First-principles data

At the r²SCAN+SOC level, CdPb4STe4 in R-3m, no. 166 (+1.6% (0001) biaxial strain) shows a theoretical band gap Eg of 0.23 eV.
According to AM05, TiZrGe2Si2 in C2, no. 5 (remark: doubtful: it includes the strain energy of another functional's geometry) has a heat of formation of -0.59 eV atom⁻¹.
According to PBEsol, Ga4CuPd in P4/mmm, no. 123 has a lowest optical-branch frequency at the BZ center (negative for an imaginary mode) of 81.43 cm^-1, an e-ph resistivity at 300 K (I ∥ ab) of 9.364 μΩ·cm, a phonon-limited electrical resistivity ρc at 300 K of 10.86 μΩ·cm, an electron-phonon interaction constant lambda of 0.513 and an electron mean free path at 300 K of 9.581 nm.
At the SCAN+rVV10 level, MgKRbH4 in I4mm, no. 107 shows a heat of formation of -0.36 eV atom⁻¹.
At the HSE06 level, Sn3InAg2 in Fmm2, no. 42 shows a theoretical band gap Eg of 0.00 eV.
At the MACE-MPA-0 (machine-learned potential) level, Ag3GaP2O8 in C2/m shows a volume of 12.5 Å^3/atom.
According to HSE06, CrB-type zirconium monosilicide (+2% (010) biaxial strain) (remark: without LO-TO splitting) has an ω_max(Γ) of 370 cm^-1.
According to PBEsol+DMFT, W2Ti2N3 in I4/mmm, no. 139 has a largest paramagnetic-state d-shell local moment at long times of 0.074 μ_B, a largest equal-time local magnetic moment of any d shell of 1.465 μ_B and a mass enhancement m*/m of 1.099.
At the revTPSS level, ThSrBr6 in R-3, no. 148 shows a theoretical smallest direct gap of 4.185 eV.
At the PET-MAD-S 1.6 (machine-learned potential) level, Ag3Au3TaNbS8 in C222 shows an isotropic aggregate VS of 1.576 km/s and an elastic Debye temperature θD of 174.8 K.
At the SCAN level, Mn2OsSn in F-43m (on the lattice of Mn2FeSn) shows a magnetic moment of 1.94 μB per atom.
At the PBEsol level, Ga2Ag2GeO6 in C2/m, no. 12 (remark: doubtful) shows a ⟨ε∞⟩ of 4.527 and a polarization-averaged long-wavelength refractive index of 2.127.